Relaxed structures from a DFT study of these cases:
- a Ga dangling bond (backed by two As and one O) with added Br near the interface of Al2O3 on cation-terminated In0.5Ga0.5As(001)
- a Ga dangling bond (backed by two As and one O) near the interface of Al2O3 on cation-terminated In0.5Ga0.5As(001)

They can include metastable forms and reference structures, such as a clean host or a free molecule. Learned potentials proposed many of the starting structures, and made any amorphous part.

A periodic cell (Al58As48BrGa28HIn28O98, charge +1, net moment 1 μB), relaxed in r2SCAN:
262
Lattice="11.849 0 0 0 11.7451 0 0.4268 0.5867 31.418" pbc="T T T"
In 0.474 0.113 0.043
In 6.553 5.613 0.013
Ga 9.12 3.125 0.098
O 7.885 10.588 0.127
Ga 2.668 3.306 0.233
In 11.457 6.594 0.267
In 6.147 0.061 0.444
Ga 8.991 9.273 0.836
Ga 2.929 9.175 0.859
As 4.394 4.746 1.511
As 7.662 1.808 1.657
As 10.272 4.714 1.663
As 7.55 7.465 1.74
As 1.691 1.664 1.824
As 1.566 7.47 1.83
As 10.558 10.785 1.877
As 4.44 10.64 2.01
In 0.064 3.22 3.114
In 5.934 3.271 3.064
Ga 9.032 0.368 3.222
Ga 3.122 6.086 3.187
Ga 8.899 6.079 3.241
In 6.017 8.963 3.271
In 0.094 9.119 3.302
Ga 3.018 0.354 3.395
As 1.699 4.642 4.63
As 7.644 10.546 4.621
As 4.468 1.814 4.714
As 10.316 1.851 4.71
As 7.528 4.635 4.684
As 4.346 7.605 4.728
As 10.305 7.587 4.669
As 1.693 10.551 4.787
In 6.044 0.256 6.126
In 0.103 6.137 6.11
Ga 8.967 9.086 6.134
In 11.895 0.319 6.155
Ga 3.046 3.229 6.162
Ga 8.926 3.241 6.183
In 5.985 6.144 6.164
Ga 3.035 9.089 6.23
As 7.591 1.743 7.639
As 1.672 1.766 7.621
As 4.385 4.693 7.64
As 10.318 4.713 7.607
As 1.651 7.612 7.639
As 7.586 7.64 7.609
As 4.42 10.578 7.631
As 10.309 10.566 7.61
Ga 3.033 0.294 9.093
Ga 8.96 0.278 9.103
In 5.992 3.223 9.108
In 11.901 3.227 9.086
Ga 3.023 6.153 9.102
Ga 8.964 6.183 9.083
In 5.989 9.091 9.109
In 11.891 9.093 9.095
As 1.622 4.725 10.548
As 7.597 4.724 10.548
As 1.637 10.577 10.541
As 4.382 1.765 10.565
As 10.321 1.753 10.565
As 4.392 7.604 10.562
As 10.315 7.622 10.583
As 7.591 10.556 10.561
In 6.024 0.315 12.028
Ga 2.982 3.25 11.986
Ga 8.97 3.263 12.015
Ga 2.979 9.065 11.977
Ga 8.932 9.08 12.043
In 11.911 0.289 12.069
In 6.02 6.176 12.076
In 11.915 6.171 12.098
As 4.339 4.704 13.447
As 4.364 10.534 13.358
As 1.624 1.845 13.485
As 7.604 1.835 13.472
As 10.277 10.547 13.493
As 10.334 4.672 13.552
As 7.617 7.627 13.575
As 1.64 7.68 13.552
Ga 3.036 0.29 14.767
Ga 8.965 0.348 14.92
In 5.858 3.185 14.92
In 5.952 9.175 14.916
Ga 3.018 6.155 14.963
In 11.768 9.043 15.049
In 11.928 3.268 15.123
Ga 8.996 6.117 15.067
As 1.576 10.716 16.217
As 4.474 1.484 16.331
As 7.436 10.805 16.316
As 7.501 4.57 16.399
As 4.485 7.584 16.39
As 10.382 1.628 16.528
As 1.747 4.745 16.523
As 10.373 7.496 16.654
Ga 2.858 9.042 17.416
Ga 8.751 9.148 17.5
Ga 3.075 2.94 17.646
Ga 8.712 2.864 17.824
In 6.412 6.463 17.823
In 0.452 0.493 18.068
O 1.504 7.974 18.159
In 6.079 0.411 18.314
In 0.405 6.169 18.367
O 7.374 8.193 18.382
O 1.643 2.138 18.6
O 7.877 1.57 18.911
O 4.363 3.332 18.946
Br 9.64 4.724 19.092
O 2.808 10.014 19.087
O 8.763 10.187 19.126
O 3.463 6.047 19.51
O 4.335 0.701 19.59
Al 1.36 8.954 19.604
O 5.742 10.265 19.673
O 0.901 4.65 19.823
Al 4.636 4.833 19.797
O 6.134 5.816 19.799
Al 7.239 9.313 19.772
O 11.509 9.324 19.835
O 11.703 11.752 19.978
Al 1.216 2.962 20.105
Al 10.221 10.645 20.139
Al 4.045 10.782 20.143
O 11.84 6.957 20.495
Al 4.415 2.237 20.592
Al 8.062 1.478 20.755
O 11.511 2.508 20.804
O 6.316 2.185 20.891
Al 3.177 6.82 20.999
O 2.308 8.308 20.953
O 9.617 0.492 21.107
O 2.665 2.908 21.12
O 7.239 8.214 21.193
Al 0.552 5.524 21.293
Al 11.033 8.34 21.349
O 4.815 4.016 21.38
Al 6.264 6.706 21.369
O 9.62 9.549 21.423
O 8.606 3.071 21.536
Al 11.461 0.861 21.653
O 3.219 10.609 21.793
Al 10.346 3.302 21.93
Al 6.753 3.675 21.917
O 7.39 11.906 21.907
O 2.218 5.679 22.029
O 4.622 6.938 21.996
O 4.357 1.163 22.168
O 11.043 4.908 22.261
O 1.293 0.918 22.389
O 6.986 5.424 22.361
Al 3.132 4.072 22.455
O 9.929 7.386 22.472
Al 8.529 8.551 22.503
O 0.376 9.047 22.523
Al 2.195 9.238 22.473
Al 6.033 1.06 22.614
Al 9.019 11.478 22.807
Al 2.914 12.093 22.823
O 10.898 11.434 23.033
O 11.056 2.298 23.224
O 6.553 2.675 23.36
Al 10.332 6.029 23.497
O 1.649 3.746 23.606
O 2.928 8.097 23.64
O 4.218 4.74 23.704
O 8.584 9.955 23.679
Al 1.095 2.055 23.792
Al 3.845 6.548 23.8
O 7.634 7.676 23.831
Al 11.847 10.22 23.821
O 8.871 1.156 23.948
Al 7.333 5.971 24.044
O 1.833 10.329 24.069
O 9.005 5.164 24.239
O 2.845 1.289 24.354
O 11.805 6.366 24.444
O 6.216 12.183 24.376
Al 7.367 1.765 24.608
Al 1.226 5.102 24.733
O 5.311 6.786 24.753
Al 10.354 1.658 24.885
Al 8.205 8.925 25.103
Al 2.445 8.978 25.103
O 12.132 1.438 25.227
O 11.058 9.544 25.238
Al 5.087 4.665 25.254
O 6.852 4.776 25.254
O 2.677 5.926 25.259
O 6.386 9.526 25.398
O 9.505 7.55 25.553
Al 8.582 4.123 25.708
Al 11.445 7.764 25.708
O 10.278 3.336 25.77
Al 3.734 1.463 25.882
Al 5.428 8.141 25.901
Al 6.109 11.207 25.853
O 4.669 3.027 25.971
O 7.866 2.506 26.077
O 1.285 8.308 26.218
O 3.766 8.751 26.229
O 1.071 4.294 26.312
O 9.786 12.226 26.267
O 4.606 11.798 26.539
O 8.623 9.683 26.701
Al 10.318 10.491 26.698
Al 0.774 1.037 26.839
O 4.573 5.352 26.924
Al 2.659 5.095 27.024
O 2.429 1.484 27.12
Al 11.452 3.652 27.084
Al 9.412 6.634 27.055
O 11.176 6.559 27.052
O 6.604 7.459 27.094
O 12.13 11.163 27.063
O 6.977 12.034 27.205
O 8.776 5.016 27.258
Al 8.494 1.25 27.358
Al 2.632 8.087 27.604
Al 4.897 3.653 27.741
O 11.585 2.059 27.87
O 1.954 6.44 27.988
Al 7.66 8.816 28.038
Al 5.633 6.319 28.14
O 3.139 3.8 28.216
O 10.849 9.437 28.214
Al 5.44 12.094 28.349
Al 12.142 6.193 28.446
O 4.196 7.552 28.421
O 4.947 2.081 28.475
O 8.866 2.638 28.546
O 6.315 4.596 28.482
O 8.894 7.441 28.47
O 6.092 9.7 28.456
Al 12.234 10.408 28.623
Al 8.06 4.195 28.718
O 11.772 4.484 28.684
O 1.981 9.513 28.698
Al 3.112 1.945 28.753
O 9.254 12.02 28.81
O 3.736 11.892 29.145
Al 10.553 1.418 29.213
Al 5.22 8.557 29.441
Al 10.02 8.457 29.461
O 8.463 9.476 29.533
O 11.462 7.168 29.681
O 11.759 11.77 29.717
O 6.211 7.102 29.757
Al 3.045 10.465 29.763
Al 8.087 11.136 29.779
O 6.538 12.018 29.829
O 1.753 2.129 29.923
Al 0.657 3.527 30.013
O 8.355 4.73 30.438
O 10.913 2.668 30.575
O 4.202 9.377 30.595
H 4.158 3.259 30.7
O 1.494 4.646 31.073
O 10.481 8.796 31.187
O 2.154 10.777 31.25

A periodic cell (Al58As48BrGa28HIn28O98, charge +3, net moment 1 μB), relaxed in r2SCAN:
262
Lattice="11.849 0 0 0 11.7451 0 0.4268 0.5867 31.418" pbc="T T T"
In 0.476 0.116 0.01
Ga 9.128 3.119 0.088
O 7.883 10.592 0.118
Ga 2.648 3.292 0.192
In 11.47 6.588 0.256
In 6.147 0.066 0.43
Ga 8.986 9.274 0.801
Ga 2.938 9.177 0.853
As 4.387 4.728 1.51
As 7.666 1.808 1.659
As 10.277 4.714 1.661
As 7.552 7.459 1.733
As 1.687 1.66 1.837
As 1.577 7.466 1.829
As 10.561 10.779 1.89
As 4.449 10.64 2.013
In 0.057 3.225 3.113
In 5.939 3.271 3.06
Ga 9.033 0.378 3.219
Ga 3.127 6.077 3.181
Ga 8.904 6.078 3.232
In 6.026 8.96 3.263
In 0.111 9.11 3.298
Ga 3.023 0.343 3.394
As 1.703 4.638 4.63
As 7.65 10.545 4.619
As 4.465 1.817 4.712
As 10.319 1.851 4.715
As 7.534 4.635 4.683
As 4.353 7.599 4.724
As 10.302 7.592 4.667
As 1.697 10.547 4.793
In 6.045 0.259 6.117
In 0.108 6.136 6.102
Ga 8.973 9.092 6.136
In 11.897 0.32 6.153
Ga 3.048 3.226 6.165
Ga 8.928 3.244 6.183
In 5.991 6.143 6.163
Ga 3.045 9.085 6.228
As 7.592 1.743 7.632
As 1.674 1.764 7.619
As 4.387 4.694 7.636
As 10.318 4.719 7.603
As 1.654 7.611 7.632
As 7.59 7.642 7.604
As 4.425 10.579 7.624
As 10.313 10.569 7.609
Ga 3.034 0.294 9.093
Ga 8.962 0.281 9.102
In 5.995 3.224 9.105
In 11.907 3.231 9.081
Ga 3.026 6.154 9.1
Ga 8.967 6.188 9.082
In 5.994 9.093 9.105
In 11.893 9.094 9.092
As 1.623 4.73 10.542
As 7.597 4.728 10.54
As 1.639 10.578 10.534
As 4.383 1.768 10.557
As 10.32 1.762 10.554
As 4.393 7.609 10.551
As 10.318 7.626 10.577
As 7.592 10.56 10.554
In 6.025 0.319 12.031
Ga 2.984 3.254 11.988
Ga 8.973 3.269 12.014
Ga 2.979 9.066 11.978
Ga 8.934 9.085 12.045
In 11.912 0.296 12.066
In 6.021 6.182 12.073
In 11.916 6.175 12.101
As 4.361 10.539 13.35
As 4.339 4.713 13.438
As 7.605 1.842 13.461
As 1.623 1.852 13.479
As 10.33 4.679 13.546
As 1.641 7.684 13.547
As 10.276 10.557 13.485
As 7.617 7.635 13.565
Ga 3.037 0.294 14.776
Ga 8.964 0.358 14.93
In 5.867 3.2 14.923
In 5.948 9.18 14.921
Ga 3.021 6.16 14.975
In 11.919 3.271 15.131
Ga 8.994 6.126 15.077
In 11.769 9.054 15.053
As 1.576 10.723 16.216
As 4.481 1.496 16.319
As 7.418 10.823 16.308
As 7.503 4.581 16.401
As 4.487 7.588 16.392
As 10.383 1.63 16.53
As 1.744 4.744 16.517
As 10.367 7.515 16.646
Ga 2.858 9.044 17.425
Ga 8.743 9.165 17.515
Ga 3.078 2.939 17.667
Ga 8.717 2.869 17.839
In 6.417 6.47 17.843
In 0.459 0.488 18.087
O 1.493 7.98 18.151
In 6.082 0.422 18.359
In 0.422 6.167 18.398
O 7.367 8.21 18.383
O 1.639 2.144 18.599
O 7.883 1.571 18.911
O 4.37 3.336 18.942
Br 9.645 4.738 19.077
O 2.803 10.018 19.081
O 8.756 10.206 19.122
O 3.458 6.048 19.505
O 4.318 0.71 19.578
Al 1.352 8.956 19.606
O 5.744 10.287 19.669
O 0.903 4.646 19.83
Al 4.632 4.834 19.803
O 6.131 5.818 19.802
Al 7.239 9.324 19.787
O 11.5 9.323 19.827
O 11.704 11.752 19.983
Al 1.212 2.957 20.116
Al 10.218 10.65 20.148
Al 4.035 10.789 20.147
O 11.839 6.953 20.489
Al 4.413 2.236 20.605
Al 8.063 1.477 20.766
O 11.503 2.509 20.801
O 6.314 2.179 20.883
O 2.305 8.306 20.945
Al 3.174 6.819 20.999
O 9.616 0.491 21.109
O 2.667 2.906 21.12
O 7.231 8.217 21.195
Al 0.55 5.523 21.305
Al 11.025 8.338 21.347
O 4.815 4.011 21.38
Al 6.262 6.707 21.379
O 9.608 9.542 21.413
O 8.603 3.074 21.531
Al 11.455 0.868 21.67
O 3.212 10.604 21.786
Al 10.341 3.304 21.935
Al 6.749 3.671 21.917
O 7.388 11.9 21.907
O 2.217 5.678 22.029
O 4.619 6.934 21.996
O 4.355 1.146 22.163
O 11.038 4.909 22.263
O 1.292 0.919 22.39
O 6.984 5.42 22.362
Al 3.128 4.071 22.462
O 9.927 7.384 22.47
Al 8.525 8.548 22.507
O 0.372 9.047 22.516
Al 2.191 9.232 22.471
Al 6.029 1.048 22.622
Al 9.014 11.476 22.816
Al 2.908 12.081 22.829
O 10.893 11.43 23.036
O 11.053 2.288 23.218
O 6.548 2.667 23.356
Al 10.329 6.032 23.502
O 1.645 3.746 23.606
O 2.925 8.093 23.639
O 4.216 4.737 23.705
O 8.584 9.951 23.682
Al 1.1 2.053 23.796
Al 3.843 6.545 23.803
O 7.63 7.672 23.831
Al 11.846 10.217 23.819
O 8.864 1.158 23.95
Al 7.333 5.966 24.045
O 1.836 10.33 24.061
O 9.004 5.159 24.239
O 2.845 1.29 24.354
O 11.807 6.367 24.442
O 6.211 12.18 24.381
Al 7.36 1.766 24.613
Al 1.226 5.103 24.736
O 5.31 6.776 24.758
Al 10.353 1.654 24.882
Al 8.205 8.921 25.106
Al 2.448 8.979 25.102
O 12.131 1.44 25.228
O 11.06 9.542 25.238
Al 5.086 4.667 25.255
O 6.852 4.769 25.255
O 2.679 5.923 25.263
O 6.388 9.522 25.404
O 9.504 7.546 25.549
Al 8.581 4.118 25.705
Al 11.448 7.765 25.706
O 10.275 3.329 25.767
Al 3.733 1.464 25.882
Al 5.43 8.135 25.901
Al 6.105 11.202 25.857
O 4.666 3.027 25.977
O 7.861 2.502 26.086
O 1.289 8.309 26.219
O 3.769 8.75 26.228
O 1.07 4.294 26.315
O 9.787 12.223 26.266
O 4.604 11.8 26.548
O 8.626 9.676 26.708
Al 10.318 10.487 26.697
Al 0.772 1.037 26.838
O 4.574 5.35 26.932
Al 2.659 5.094 27.025
O 11.177 6.561 27.049
O 2.427 1.484 27.123
Al 11.448 3.651 27.078
Al 9.413 6.629 27.05
O 6.604 7.457 27.1
O 12.127 11.164 27.065
O 6.973 12.027 27.211
O 8.783 5.007 27.257
Al 8.491 1.239 27.35
Al 2.635 8.086 27.601
Al 4.897 3.654 27.743
O 11.593 2.063 27.881
O 1.958 6.44 27.993
Al 7.669 8.805 28.043
Al 5.633 6.316 28.139
O 3.136 3.799 28.227
O 10.852 9.431 28.215
Al 5.434 12.102 28.343
Al 12.144 6.193 28.437
O 4.198 7.557 28.424
O 4.946 2.086 28.486
O 6.321 4.592 28.488
O 8.898 7.43 28.473
O 6.114 9.699 28.481
O 8.888 2.627 28.555
Al 12.233 10.406 28.619
Al 3.113 1.945 28.749
Al 8.066 4.185 28.71
O 11.762 4.486 28.682
O 1.98 9.513 28.704
O 9.244 12.006 28.803
Al 10.524 1.429 29.198
O 3.732 11.896 29.151
Al 5.224 8.555 29.445
Al 10.027 8.447 29.456
O 8.473 9.46 29.551
O 11.464 7.159 29.682
O 11.746 11.77 29.718
O 6.205 7.093 29.765
Al 3.046 10.464 29.76
Al 8.071 11.12 29.76
O 6.531 12.022 29.829
O 1.765 2.137 29.945
Al 0.646 3.525 29.996
O 8.359 4.718 30.439
O 10.913 2.662 30.581
O 4.205 9.379 30.6
H 4.173 3.257 30.701
O 1.476 4.641 31.076
O 10.495 8.789 31.192
O 2.16 10.782 31.259
In 6.988 6.18 31.412

A periodic cell (Al58As48BrGa28HIn28O98), relaxed in HSE06:
262
Lattice="11.849 0 0 0 11.7451 0 0.4268 0.5867 31.418" pbc="T T T"
In 6.519 5.63 0.031
In 0.496 0.104 0.069
Ga 9.095 3.129 0.084
O 7.87 10.578 0.122
Ga 2.668 3.304 0.238
In 11.424 6.605 0.276
In 6.147 0.05 0.458
Ga 2.929 9.167 0.847
Ga 8.971 9.266 0.839
As 4.396 4.732 1.524
As 7.652 1.807 1.657
As 10.264 4.705 1.659
As 1.685 1.671 1.833
As 1.549 7.474 1.824
As 7.534 7.462 1.756
As 10.556 10.772 1.874
As 4.441 10.626 2.013
In 0.054 3.221 3.125
In 5.936 3.264 3.08
Ga 9.031 0.366 3.219
Ga 3.11 6.086 3.185
Ga 8.896 6.073 3.245
In 6.01 8.962 3.293
In 0.089 9.118 3.313
Ga 3.018 0.348 3.396
As 1.69 4.643 4.634
As 7.641 10.546 4.627
As 4.472 1.804 4.72
As 10.318 1.841 4.715
As 7.522 4.633 4.692
As 4.343 7.593 4.734
As 10.308 7.578 4.675
As 1.686 10.552 4.791
In 6.042 0.251 6.133
In 0.101 6.134 6.117
Ga 8.965 9.081 6.132
In 11.894 0.315 6.162
Ga 3.043 3.225 6.157
Ga 8.924 3.234 6.182
In 5.981 6.138 6.17
Ga 3.03 9.085 6.227
As 7.586 1.738 7.645
As 1.667 1.765 7.627
As 4.388 4.682 7.644
As 10.322 4.701 7.612
As 1.646 7.609 7.645
As 7.58 7.636 7.613
As 4.423 10.567 7.634
As 10.313 10.556 7.614
Ga 3.033 0.288 9.083
Ga 8.959 0.271 9.097
In 5.99 3.217 9.107
In 11.899 3.221 9.088
Ga 3.024 6.147 9.094
Ga 8.963 6.176 9.073
In 5.988 9.086 9.107
In 11.891 9.09 9.095
As 7.595 4.717 10.55
As 1.639 10.572 10.544
As 10.326 1.739 10.569
As 4.388 1.753 10.566
As 1.622 4.718 10.55
As 4.4 7.593 10.566
As 10.32 7.612 10.582
As 7.588 10.55 10.564
In 6.022 0.307 12.021
Ga 2.984 3.24 11.974
Ga 8.969 3.252 12.004
Ga 2.985 9.059 11.968
Ga 8.933 9.07 12.03
In 11.915 0.281 12.063
In 6.021 6.167 12.069
In 11.919 6.168 12.085
As 4.347 4.691 13.445
As 4.371 10.527 13.365
As 1.627 1.833 13.488
As 7.6 1.826 13.474
As 10.34 4.666 13.542
As 10.283 10.536 13.49
As 7.617 7.618 13.575
As 1.64 7.674 13.552
Ga 3.04 0.282 14.766
Ga 8.964 0.333 14.904
In 5.862 3.18 14.913
Ga 3.022 6.146 14.947
In 5.957 9.166 14.906
In 11.773 9.04 15.036
In 11.929 3.266 15.098
Ga 9.003 6.107 15.051
As 1.573 10.711 16.228
As 4.482 1.483 16.337
As 7.445 10.785 16.32
As 7.504 4.564 16.398
As 4.491 7.575 16.384
As 10.382 1.631 16.509
As 1.746 4.734 16.516
As 10.386 7.482 16.645
Ga 2.863 9.034 17.415
Ga 8.758 9.123 17.494
Ga 3.075 2.937 17.647
Ga 8.708 2.852 17.817
In 6.41 6.454 17.814
In 0.435 0.513 18.044
O 1.513 7.966 18.17
In 6.084 0.4 18.285
In 0.413 6.165 18.341
O 7.376 8.174 18.379
O 1.643 2.133 18.607
O 7.867 1.567 18.914
O 4.355 3.33 18.96
Br 9.645 4.704 19.081
O 2.829 9.998 19.092
O 8.776 10.158 19.125
O 3.463 6.04 19.525
O 4.365 0.694 19.598
Al 1.377 8.947 19.608
O 5.754 10.254 19.676
O 0.894 4.647 19.818
Al 4.633 4.828 19.807
O 6.127 5.814 19.794
Al 7.245 9.297 19.759
O 11.537 9.33 19.857
O 11.684 11.76 19.948
Al 1.223 2.963 20.105
Al 10.227 10.632 20.135
Al 4.062 10.777 20.141
O 11.846 6.957 20.494
Al 4.424 2.236 20.592
Al 8.064 1.479 20.753
O 11.524 2.503 20.815
O 6.323 2.194 20.901
Al 3.176 6.816 21.007
O 2.319 8.308 20.961
O 9.617 0.486 21.105
O 2.669 2.909 21.126
O 7.245 8.204 21.189
Al 0.549 5.523 21.282
O 4.817 4.014 21.389
Al 6.264 6.7 21.361
Al 11.049 8.337 21.351
O 9.632 9.535 21.418
O 8.616 3.068 21.536
Al 11.466 0.847 21.631
O 3.225 10.617 21.793
Al 10.355 3.296 21.931
Al 6.761 3.673 21.919
O 7.4 11.92 21.916
O 2.213 5.677 22.03
O 4.626 6.934 21.997
O 4.367 1.168 22.173
O 11.047 4.907 22.26
O 1.294 0.919 22.387
O 6.994 5.424 22.356
Al 3.135 4.077 22.456
O 9.939 7.383 22.474
Al 8.537 8.545 22.495
O 0.387 9.038 22.532
Al 2.203 9.245 22.472
Al 6.044 1.071 22.615
Al 9.031 11.48 22.799
Al 2.919 12.105 22.816
O 10.913 11.427 23.01
O 11.059 2.312 23.239
O 6.572 2.677 23.361
Al 10.34 6.029 23.496
O 1.656 3.746 23.611
O 2.936 8.102 23.635
O 4.217 4.754 23.704
O 8.592 9.952 23.664
Al 1.086 2.059 23.784
Al 3.85 6.556 23.797
O 7.64 7.678 23.83
Al 11.855 10.219 23.812
O 8.897 1.144 23.953
Al 7.351 5.972 24.035
O 1.838 10.326 24.064
O 9.012 5.171 24.244
O 2.847 1.289 24.353
O 11.805 6.365 24.448
O 6.235 12.189 24.38
Al 7.394 1.76 24.595
Al 1.231 5.106 24.73
O 5.303 6.8 24.76
Al 10.356 1.68 24.903
Al 8.212 8.935 25.093
Al 2.446 8.976 25.093
O 12.134 1.455 25.229
O 6.852 4.793 25.247
O 11.068 9.557 25.236
Al 5.086 4.695 25.256
O 2.676 5.933 25.254
O 6.393 9.542 25.403
O 9.514 7.565 25.549
Al 8.582 4.139 25.719
Al 11.446 7.772 25.706
O 10.282 3.357 25.789
Al 3.738 1.485 25.881
Al 5.431 8.157 25.903
Al 6.126 11.227 25.866
O 4.66 3.056 25.971
O 7.883 2.515 26.051
O 1.289 8.315 26.21
O 3.766 8.767 26.218
O 9.794 0.504 26.288
O 1.07 4.311 26.312
O 4.627 11.833 26.541
O 8.634 9.701 26.684
Al 10.327 10.508 26.692
Al 0.78 1.055 26.836
O 4.565 5.375 26.922
Al 2.655 5.113 27.019
O 2.434 1.498 27.117
Al 11.46 3.667 27.094
O 11.175 6.578 27.057
Al 9.412 6.658 27.055
O 6.604 7.477 27.094
O 12.137 11.183 27.06
O 6.992 12.056 27.218
O 8.758 5.051 27.257
Al 8.501 1.292 27.375
Al 2.638 8.102 27.594
Al 4.883 3.68 27.737
O 11.592 2.071 27.874
O 1.955 6.461 27.983
Al 7.668 8.844 28.027
Al 5.628 6.343 28.138
O 3.132 3.819 28.209
O 10.861 9.46 28.207
Al 12.146 6.211 28.449
O 4.199 7.574 28.407
O 6.102 9.71 28.449
Al 5.449 12.136 28.352
O 4.941 2.112 28.475
O 8.793 2.684 28.527
O 6.291 4.629 28.48
O 8.897 7.472 28.464
Al 0.404 10.417 28.61
Al 8.029 4.234 28.722
O 11.782 4.5 28.686
O 1.999 9.535 28.681
Al 3.111 1.966 28.753
O 9.267 12.076 28.841
O 3.747 11.913 29.135
Al 10.622 1.389 29.234
Al 5.227 8.572 29.428
Al 10.024 8.482 29.451
O 8.48 9.519 29.499
O 11.476 7.194 29.681
O 11.795 11.764 29.722
O 6.198 7.114 29.762
Al 3.062 10.485 29.752
Al 8.088 11.168 29.776
O 6.537 12.042 29.835
O 1.746 2.131 29.915
Al 0.658 3.532 30.017
O 8.326 4.754 30.444
O 10.906 2.677 30.558
O 4.207 9.388 30.579
H 4.148 3.244 30.694
O 1.5 4.64 31.071
O 10.453 8.789 31.183
O 2.173 10.788 31.236
